Computed values

Calculations on Fe₂Ba₃Ge₄O₁₄ [#5] with r2SCAN+U yield an effective hole mass along the crystallographic c axis of 1.6 m_0 and a hole mass along the a-axis of 33 m_0.
With r2SCAN+rVV10, we obtain for InTmPbBr₆ [#163] a density of states effective mass for electrons of 1.1 m_0, a N_c at room temperature of 3e+19 cm⁻³, a CB1–CB2 separation of 0.00 eV, a hole effective mass m_h* of 1.8 m_0, a m*_DOS,h of 2.3 m_0 and a 300 K effective density of valence-band states N_V of 8.7e+19 cm⁻³.
Calculations on Ca₂P₂O₇·2H₂O [#2] with HSE06 yield a computed E_g (direct) of 7.15 eV and a bandgap calculated with spin–orbit coupling (SOC) of 7.05 eV.
With r2SCAN+rVV10, we obtain for CuLuRbSe₃ [#63] a DOS-weighted average of E − E_F over occupied Cu 3d states of -2.17 eV, a Se 4p orbital occupancy per atom of 4.8 and a DOS-weighted average of E − E_F over occupied Se 4p states of -2.12 eV.
Calculations on LiSmSn2 [Cmcm] with r2SCAN yield an ε_1 at 633 nm of 1.2 and an Im(ε) at 633 nm of 20.
Calculations on ZrHf₂Sb [#63] with r2SCAN yield a Hf 5d orbital occupancy per atom of 3.1, a DOS-weighted average of E − E_F over occupied Hf 5d states of -1.73 eV, a Zr 4d orbital occupancy per atom of 3.1, a DOS-weighted average of E − E_F over occupied Zr 4d states of -1.61 eV, a Sb 5s orbital occupancy per atom of 1.4 and a DOS-weighted average of E − E_F over occupied Sb 5s states of -10.57 eV.
Calculations on IrRhB [#11] with r2SCAN yield an average interband ε₂ between 800 and 2500 nm of 41.
Calculations on Ga₈ZnAg₅ [#82] with r2SCAN yield an average Bader charge of Ag of -0.21 e, an average Bader charge of Zn of 0.02 e and an average Bader charge of Ga of 0.13 e.
Calculations on Sr₄RaSe₅ [#12] with r2SCAN+rVV10 yield an electron effective mass of 0.41 m_0.
Calculations on Cu₂TiHf₃ [#99] with r2SCAN yield an average Bader volume of Hf of 18.3 Å^3, an average Bader volume of Ti of 12.6 Å^3 and an average Bader volume of Cu of 18.7 Å^3.
With r2SCAN, we obtain for VSrSeO₆ [#163] a ΔE_hull of 147 meV per atom, an energy of cohesion of 4.91 eV per atom and a D_calc of 4.52 g/cc.
With r2SCAN, we obtain for InPtY₄ [#216] a reflectivity at 450 nm of 56 %, a reflectivity at 550 nm of 55 %, a reflectivity at 633 nm of 48 % and a reflectivity at 650 nm of 48 %.
Calculations on AlBa₃ [#62] with r2SCAN yield a plasma frequency of 0.66 eV, a root-mean-square Fermi velocity of 1.63 ×10⁵ m/s, a resistivity–mean free path product (ρλ) of 193 ×10⁻¹⁶ Ω m², a plasma frequency along the direction where it is lowest of 0.60 eV, a Drude plasma energy (maximum over directions) of 0.76 eV and a product of bulk resistivity and mean free path (ρ_0λ) along the optimal axis of 155 ×10⁻¹⁶ Ω m².
With r2SCAN, we obtain for Pt₄Ni₃Ti [#139] a ΔE_f of -0.47 eV per atom.
With r2SCAN+rVV10, we obtain for MnBi₂K₃Se₆ [#12] a ΔE_f of -0.93 eV per atom.
Calculations on La₆SiSb₂S₃ [#12] with r2SCAN+rVV10 yield an incompressibility of 68 GPa.
Calculations on NpYLi₂O₆ [#148] with r2SCAN shifted to the HSE06 gap+SOC yield a refractive index at 589 nm (E ⊥ c) of 2.18 and a c-axis refractive index at 589 nm of 2.12.
Calculations on IrCoYB₂ [#119] with r2SCAN yield an incompressibility of 143 GPa.
With r2SCAN+rVV10, we obtain for C₁₄H₁₆N₂O₆S₂ [#14] a density of states effective mass for electrons of 11 m_0, a N_c at room temperature of 9.4e+20 cm⁻³, a CB1–CB2 separation of 0.00 eV, a hole effective mass m_h* of 13 m_0, a m*_DOS,h of 8.2 m_0 and a 300 K effective density of valence-band states N_V of 5.9e+20 cm⁻³.
With r2SCAN+U, we obtain for Ca4Mn3SbO12 [P-1] an average Bader charge of Ca of 1.60 e, an average Bader charge of Mn of 1.96 e, an average Bader charge of Sb of 3.07 e and an average Bader charge of O of -1.28 e.
Calculations on PdKPSe₄ [#140] with r2SCAN+rVV10 yield a VB1–VB2 splitting of 0.32 eV.
With r2SCAN+rVV10, we obtain for HgEuNaSb [#216] an absolute local spin moment on Eu including SOC of 6.84 μB and a net spin magnetisation including spin-orbit coupling of 6.97 μB per formula unit.
Calculations on FeTeSe [#31] with r2SCAN yield a Se 4p orbital occupancy per atom of 4.6 and a DOS-weighted average of E − E_F over occupied Se 4p states of -3.82 eV.
With r2SCAN, we obtain for half-Heusler AgMgSb a VB1–VB2 splitting of 0.00 eV.
With HSE06, we obtain for C₁₀H₂₈ClN₅O₁₁S [#5] a computed band gap of 5.53 eV.
Calculations on YbPo [#225] with r2SCAN+rVV10 yield a C11 of 104 GPa, a C12 of 7.3 GPa and a C44 of 18.5 GPa.
With r2SCAN, we obtain for Bi₆SbO₁₂ [#148] a bismuth 6s density of states at the Fermi energy per eV per bismuth atom of 0.29, a bismuth 6p density of states at the Fermi energy per eV per bismuth atom of 0.11, an antimony 5s density of states at the Fermi energy per eV per antimony atom of 0.002, an antimony 5p density of states at the Fermi energy per eV per antimony atom of 0.014 and an oxygen 2p density of states at the Fermi energy per eV per oxygen atom of 0.56.
Calculations on MoPd4Cu [Pmmm] with r2SCAN yield an absolute value of eQV_zz/h at the copper nucleus of 5.00 MHz and a highest Cu NQR frequency of 2.74 MHz.
With r2SCAN+rVV10, we obtain for Sn₂Cd₂Sb₃As [#5] a shortest Sn–As distance of 2.64 Å, a shortest Cd–As distance of 2.65 Å and a shortest Cd–Sb distance of 2.80 Å.
With r2SCAN, we obtain for Au₅La₄Ge₂ [#10] a density of states at the Fermi level of 0.57 per eV per atom.
With r2SCAN+U+rVV10, we obtain for CrGe2Br6 [C2/m] a μ_Cr of 3.55 μB.
With r2SCAN+rVV10, we obtain for TaTlRb₂Se₄ [#121] a Se 4p orbital occupancy per atom of 4.7 and a mean energy of the filled selenium 4p states measured from the valence band edge of -1.40 eV.